Simulation summary

At the r2SCAN level, CoSi2 [Fm-3m] (fluorite-type structure, in compression along [100], other stresses relaxed) (remark: past the first instability in r2SCAN) shows a lateral strain normal to both the load axis and [010] at 14% axial compression of 5.4 %, a lateral strain normal to both the load axis and [010] at 16% axial compression of 6.3 %, a lateral strain normal to both the load axis and [010] at 18% axial compression of 7.1 %, a lateral strain normal to both the load axis and [010] at 20% axial compression of 8.0 %, a lateral strain normal to both the load axis and [010] at 22% axial compression of 8.9 % and a lateral strain normal to both the load axis and [010] at 24% axial compression of 10.0 %.
According to r2SCAN, TiN [Fm-3m] (in compression along [110], other stresses relaxed) (remark: past the first instability in r2SCAN) has a lateral strain normal to both the load axis and [001] at 26% axial compression of 17.6 %, a lateral strain normal to both the load axis and [001] at 26.5% axial compression of 18.4 %, a lateral strain normal to both the load axis and [001] at 27% axial compression of 19.6 % and a lateral strain normal to both the load axis and [001] at 28% axial compression of 20.9 %.
According to r2SCAN, cubic Ge [Fd-3m, no. 227] (pulled along [100] under a steady isostatic pressure of 8 GPa, otherwise free to deform, stress and strain zeroed after pressurization) has an ε_trans along [010] at ε_axial = +15% of -3.7 %, an ε_trans along [010] at ε_axial = +17.5% of -4.2 % and an ε_trans along [010] at ε_axial = +20% of -4.8 %.
According to r2SCAN, Ta [Im-3m] (in tension along [221], other stresses relaxed) has an ε_trans along [1-10] at ε_axial = +1% of -0.3 %, an ε_trans along [1-10] at ε_axial = +2.5% of -0.6 %, an ε_trans along [1-10] at ε_axial = +5% of -1.2 %, an ε_trans along [1-10] at ε_axial = +7.5% of -1.6 %, an ε_trans along [1-10] at ε_axial = +10% of -1.3 % and an ε_trans along [1-10] at ε_axial = +12.5% of -2.0 %.
According to r2SCAN, cubic AlNi [Pm-3m, no. 221] (pulled along [111] under a steady isostatic pressure of 4 GPa, otherwise free to deform, stress and strain zeroed after pressurization) (remark: past the first instability in r2SCAN) has an ε_trans along [1-10] at ε_axial = +30% of -5.9 % and an ε_trans along [1-10] at ε_axial = +32.5% of -6.4 %.
According to r2SCAN, cubic Au [Fm-3m, no. 225] (tensile loading in the [100] direction, uniaxial stress state) (remark: past the first instability in r2SCAN) has an ε_trans along [010] at ε_axial = +10% of -3.8 %, an ε_trans along [010] at ε_axial = +12.5% of -4.4 %, an ε_trans along [010] at ε_axial = +15% of -5.0 %, an ε_trans along [010] at ε_axial = +17.5% of -5.5 %, an ε_trans along [010] at ε_axial = +20% of -5.9 % and an ε_trans along [010] at ε_axial = +22.5% of -6.3 %.
At the r2SCAN level, Mo [Im-3m] (under a constant hydrostatic pressure of 4 GPa, in tension along [111], other stresses relaxed, stress and strain counted from the hydrostatic state) shows an ε_trans along [1-10] at ε_axial = +1% of -0.3 %, an ε_trans along [1-10] at ε_axial = +2.5% of -0.8 %, an ε_trans along [1-10] at ε_axial = +5% of -1.6 %, an ε_trans along [1-10] at ε_axial = +7.5% of -2.3 %, an ε_trans along [1-10] at ε_axial = +10% of -3.0 % and an ε_trans along [1-10] at ε_axial = +12.5% of -3.7 %.
At the r2SCAN level, hexagonal Ru [P6₃/mmc, no. 194] (relaxed [0001] tensile loading at a fixed hydrostatic pressure of −2 GPa, stress and strain measured from equilibrium at that pressure) shows an ε_trans along [2-1-10] at ε_axial = +1% of -0.2 %, an ε_trans along [2-1-10] at ε_axial = +2.5% of -0.5 % and an ε_trans along [2-1-10] at ε_axial = +5% of -1.0 %.
At the r2SCAN level, tetragonal MoSi₂ [I4/mmm, no. 139] (C11b structure, uniaxial tension along [110], all other stress components relaxed) shows a strain perpendicular to both the pulling direction and [001] at 1% axial extension of -0.1 %, a strain perpendicular to both the pulling direction and [001] at 2.5% axial extension of -0.2 %, a strain perpendicular to both the pulling direction and [001] at 5% axial extension of -0.5 %, a strain perpendicular to both the pulling direction and [001] at 7.5% axial extension of -0.7 % and a strain perpendicular to both the pulling direction and [001] at 10% axial extension of -0.9 %.
According to r2SCAN, cubic C [Fd-3m, no. 227] (pulled along [111] under a steady isostatic pressure of 4 GPa, otherwise free to deform, stress and strain zeroed after pressurization) has a strain perpendicular to both the pulling direction and [1-10] at 1% axial extension of 0.0 %, a strain perpendicular to both the pulling direction and [1-10] at 2.5% axial extension of -0.1 %, a strain perpendicular to both the pulling direction and [1-10] at 5% axial extension of -0.2 %, a strain perpendicular to both the pulling direction and [1-10] at 7.5% axial extension of -0.3 %, a strain perpendicular to both the pulling direction and [1-10] at 10% axial extension of -0.4 % and a strain perpendicular to both the pulling direction and [1-10] at 12.5% axial extension of -0.5 %.
According to r2SCAN, an ordered alloy with C on 1 of 8 N sites in AlN [P63mc] (wurtzite structure, neutral Al8N7C cell of symmetry Cm, in tension along [0001], other stresses relaxed) (remark: the cell distorts with no load, and only one orientation of that was followed; past the peak, where the crystal may have given way) has a strain perpendicular to both the pulling direction and [11-20] at 3.4% axial extension of -0.4 %.
At the r2SCAN level, orthorhombic NiSi [Pnma, no. 62] (MnP-type, b < a < c, uniaxial tension along [110], all other stress components relaxed) shows a strain perpendicular to both the pulling direction and [001] at 1% axial extension of -0.2 %, a strain perpendicular to both the pulling direction and [001] at 2.5% axial extension of -0.6 %, a strain perpendicular to both the pulling direction and [001] at 5% axial extension of -1.4 %, a strain perpendicular to both the pulling direction and [001] at 7.5% axial extension of -2.0 %, a strain perpendicular to both the pulling direction and [001] at 10% axial extension of -2.4 % and a strain perpendicular to both the pulling direction and [001] at 12.5% axial extension of -2.9 %.
At the r2SCAN level, Cu [Fm-3m] (in tension along [110], other stresses relaxed) shows a strain perpendicular to both the pulling direction and [001] at 10% axial extension of 2.6 %.
According to r2SCAN, GaN [P63mc] (wurtzite structure, under a constant hydrostatic pressure of 8 GPa, in tension along [2-1-10], other stresses relaxed, stress and strain counted from the hydrostatic state) has an ε_trans along [0001] at ε_axial = +15% of -3.1 %, an ε_trans along [0001] at ε_axial = +17.5% of -3.8 %, an ε_trans along [0001] at ε_axial = +20% of -4.5 %, an ε_trans along [0001] at ε_axial = +22.5% of -5.2 % and an ε_trans along [0001] at ε_axial = +23.8% of -5.6 %.
At the r2SCAN level, orthorhombic TiSi₂ [Fddd, no. 70] (C54 cell with b < a < c, [101] tension with full relaxation of lateral and shear stresses) shows a strain perpendicular to both the pulling direction and [010] at 15% axial extension of -4.6 %, a strain perpendicular to both the pulling direction and [010] at 15.7% axial extension of -4.7 %, a strain perpendicular to both the pulling direction and [010] at 16.2% axial extension of -4.9 %, a strain perpendicular to both the pulling direction and [010] at 16.9% axial extension of -5.1 % and a strain perpendicular to both the pulling direction and [010] at 17.5% axial extension of -5.3 %.
At the r2SCAN level, hexagonal TaN [P-6m2, no. 187] (WC structure, uniaxial tensile stress along [0001] superimposed on a constant 8 GPa hydrostatic pressure, stress and strain measured from the pressurized state) shows a strain perpendicular to both the pulling direction and [2-1-10] at 15% axial extension of -1.8 %.
According to r2SCAN, cubic SiC [F-43m, no. 216] (tensile loading in the [100] direction, uniaxial stress state) has a strain perpendicular to both the pulling direction and [010] at 15% axial extension of -2.1 %, a strain perpendicular to both the pulling direction and [010] at 17.5% axial extension of -2.3 %, a strain perpendicular to both the pulling direction and [010] at 20% axial extension of -2.3 %, a strain perpendicular to both the pulling direction and [010] at 22.5% axial extension of -2.2 %, a strain perpendicular to both the pulling direction and [010] at 25% axial extension of -2.1 % and a strain perpendicular to both the pulling direction and [010] at 27.5% axial extension of -1.8 %.
According to r2SCAN+rVV10, hexagonal BN [P6₃/mmc, no. 194] (layered hexagonal structure, in tension along [0001], other stresses relaxed) has a strain perpendicular to both the pulling direction and [2-1-10] at 1% axial extension of 0.0 %, a strain perpendicular to both the pulling direction and [2-1-10] at 2.5% axial extension of 0.0 %, a strain perpendicular to both the pulling direction and [2-1-10] at 5% axial extension of 0.0 %, a strain perpendicular to both the pulling direction and [2-1-10] at 7.5% axial extension of 0.0 %, a strain perpendicular to both the pulling direction and [2-1-10] at 10% axial extension of 0.0 % and a strain perpendicular to both the pulling direction and [2-1-10] at 12.5% axial extension of 0.0 %.
At the r2SCAN level, Al2O3 [R-3c] (corundum-type structure, in tension along [10-11], other stresses relaxed) shows a strain perpendicular to both the pulling direction and [-12-10] at 1% axial extension of -0.3 %, a strain perpendicular to both the pulling direction and [-12-10] at 2.5% axial extension of -0.8 %, a strain perpendicular to both the pulling direction and [-12-10] at 5% axial extension of -1.6 %, a strain perpendicular to both the pulling direction and [-12-10] at 7.5% axial extension of -2.3 %, a strain perpendicular to both the pulling direction and [-12-10] at 10% axial extension of -3.1 % and a strain perpendicular to both the pulling direction and [-12-10] at 12.5% axial extension of -3.9 %.
According to r2SCAN, cubic TaC [Fm-3m, no. 225] (tensile loading in the [100] direction, uniaxial stress state) has an ε_trans along [010] at ε_axial = +1% of -0.1 %, an ε_trans along [010] at ε_axial = +2.5% of -0.3 % and an ε_trans along [010] at ε_axial = +5% of -0.7 %.
At the r2SCAN level, rhombohedral TaLiO₃ [R3c, no. 161] (LiNbO₃-type crystal, [10-11] tensile test, cell otherwise free to relax) shows a strain perpendicular to both the pulling direction and [-12-10] at 1% axial extension of -0.2 %, a strain perpendicular to both the pulling direction and [-12-10] at 2.5% axial extension of -0.5 %, a strain perpendicular to both the pulling direction and [-12-10] at 5% axial extension of -0.9 %, a strain perpendicular to both the pulling direction and [-12-10] at 7.5% axial extension of -1.2 %, a strain perpendicular to both the pulling direction and [-12-10] at 8.8% axial extension of -1.0 % and a strain perpendicular to both the pulling direction and [-12-10] at 10% axial extension of -0.9 %.
At the r2SCAN level, cubic BAs [F-43m, no. 216] (tensile loading in the [110] direction, uniaxial stress state) shows an ε_trans along [001] at ε_axial = +1% of -0.2 %, an ε_trans along [001] at ε_axial = +2.5% of -0.6 %, an ε_trans along [001] at ε_axial = +5% of -1.1 %, an ε_trans along [001] at ε_axial = +7.5% of -1.7 %, an ε_trans along [001] at ε_axial = +10% of -2.3 % and an ε_trans along [001] at ε_axial = +12.5% of -3.0 %.
At the r2SCAN level, GaAs [F-43m] (in tension along [210], other stresses relaxed) shows a strain perpendicular to both the pulling direction and [001] at 15% axial extension of -0.6 %, a strain perpendicular to both the pulling direction and [001] at 17.5% axial extension of -0.5 %, a strain perpendicular to both the pulling direction and [001] at 20% axial extension of -0.2 %, a strain perpendicular to both the pulling direction and [001] at 22.5% axial extension of -0.1 %, a strain perpendicular to both the pulling direction and [001] at 25% axial extension of 0.1 % and a strain perpendicular to both the pulling direction and [001] at 27.5% axial extension of 0.3 %.
At the r2SCAN level, LiNbO3 [R3c] (LiNbO3-type structure, in compression along [0001], other stresses relaxed) shows a lateral strain ε_lat parallel to [2-1-10] at 0.8% axial shortening of 0.2 %, a lateral strain ε_lat parallel to [2-1-10] at 2% axial shortening of 0.5 %, a lateral strain ε_lat parallel to [2-1-10] at 4% axial shortening of 1.1 %, a lateral strain ε_lat parallel to [2-1-10] at 6% axial shortening of 1.6 %, a lateral strain ε_lat parallel to [2-1-10] at 8% axial shortening of 2.3 % and a lateral strain ε_lat parallel to [2-1-10] at 10% axial shortening of 2.9 %.
At the r2SCAN level, cubic AlAs [F-43m, no. 216] (tensile loading in the [100] direction, uniaxial stress state) shows a strain perpendicular to both the pulling direction and [010] at 1% axial extension of -0.3 %, a strain perpendicular to both the pulling direction and [010] at 2.5% axial extension of -0.8 %, a strain perpendicular to both the pulling direction and [010] at 5% axial extension of -1.5 %, a strain perpendicular to both the pulling direction and [010] at 7.5% axial extension of -2.1 %, a strain perpendicular to both the pulling direction and [010] at 10% axial extension of -2.7 % and a strain perpendicular to both the pulling direction and [010] at 12.5% axial extension of -3.2 %.
According to r2SCAN, hexagonal Si₃N₄ [P6₃/m, no. 176] (structure type β-Si₃N₄, tensile axis ∥ [2-1-10], other σij = 0) has a strain perpendicular to both the pulling direction and [0001] at 1% axial extension of -0.4 %, a strain perpendicular to both the pulling direction and [0001] at 2.5% axial extension of -1.0 %, a strain perpendicular to both the pulling direction and [0001] at 5% axial extension of -2.1 %, a strain perpendicular to both the pulling direction and [0001] at 7.5% axial extension of -3.1 %, a strain perpendicular to both the pulling direction and [0001] at 10% axial extension of -4.1 % and a strain perpendicular to both the pulling direction and [0001] at 12.5% axial extension of -5.0 %.
According to r2SCAN, tetragonal Pt₂Si [I4/mmm, no. 139] (tensile loading in the [110] direction, uniaxial stress state) has an ε_trans along [001] at ε_axial = +1% of -0.6 %, an ε_trans along [001] at ε_axial = +1.75% of -1.1 % and an ε_trans along [001] at ε_axial = +2.1% of -1.4 %.
At the r2SCAN level, WSi2 [I4/mmm] (C11b structure, in compression along [001], other stresses relaxed) (remark: past the first instability in r2SCAN) shows a lateral strain ε_lat parallel to [100] at 18% axial shortening of 5.7 %, a lateral strain ε_lat parallel to [100] at 20% axial shortening of 6.7 %, a lateral strain ε_lat parallel to [100] at 22% axial shortening of 7.3 %, a lateral strain ε_lat parallel to [100] at 24% axial shortening of 8.0 %, a lateral strain ε_lat parallel to [100] at 26% axial shortening of 8.9 % and a lateral strain ε_lat parallel to [100] at 28% axial shortening of 9.9 %.
According to r2SCAN, InP [F-43m] (under a constant hydrostatic pressure of 4 GPa, in tension along [111], other stresses relaxed, stress and strain counted from the hydrostatic state) has a strain perpendicular to both the pulling direction and [1-10] at 1% axial extension of -0.3 %, a strain perpendicular to both the pulling direction and [1-10] at 2.5% axial extension of -0.7 %, a strain perpendicular to both the pulling direction and [1-10] at 5% axial extension of -1.3 %, a strain perpendicular to both the pulling direction and [1-10] at 7.5% axial extension of -1.8 %, a strain perpendicular to both the pulling direction and [1-10] at 10% axial extension of -2.2 % and a strain perpendicular to both the pulling direction and [1-10] at 12.5% axial extension of -2.6 %.
According to r2SCAN, cubic Si [Fd-3m, no. 227] (relaxed [100] tensile loading at a fixed hydrostatic pressure of −2 GPa, stress and strain measured from equilibrium at that pressure) has a strain perpendicular to both the pulling direction and [010] at 1% axial extension of -0.2 %, a strain perpendicular to both the pulling direction and [010] at 2.5% axial extension of -0.6 %, a strain perpendicular to both the pulling direction and [010] at 5% axial extension of -1.1 %, a strain perpendicular to both the pulling direction and [010] at 7.5% axial extension of -1.5 %, a strain perpendicular to both the pulling direction and [010] at 10% axial extension of -1.9 % and a strain perpendicular to both the pulling direction and [010] at 12.5% axial extension of -2.2 %.
At the r2SCAN level, monoclinic HfO₂ [P2₁/c, no. 14] (baddeleyite cell with a < b < c and monoclinic angle 100°, compressed in the [001] direction, free to deform laterally and in shear) (remark: past the first instability in r2SCAN) shows a lateral strain normal to both the load axis and [010] at 20% axial compression of 3.5 %, a lateral strain normal to both the load axis and [010] at 22% axial compression of 4.3 %, a lateral strain normal to both the load axis and [010] at 24% axial compression of 5.2 %, a lateral strain normal to both the load axis and [010] at 25% axial compression of 5.7 % and a lateral strain normal to both the load axis and [010] at 25.5% axial compression of 6.0 %.
At the r2SCAN level, cubic Rh [Fm-3m, no. 225] (pulled along [100] under a steady isostatic pressure of 8 GPa, otherwise free to deform, stress and strain zeroed after pressurization) (remark: run without spin, though a magnetic state lies lower at the highest stress; past the first instability in r2SCAN) shows an ε_trans along [010] at ε_axial = +12.5% of -3.1 %, an ε_trans along [010] at ε_axial = +15% of -3.7 %, an ε_trans along [010] at ε_axial = +17.5% of -4.3 %, an ε_trans along [010] at ε_axial = +20% of -4.9 %, an ε_trans along [010] at ε_axial = +22.5% of -5.3 % and an ε_trans along [010] at ε_axial = +25% of -5.7 %.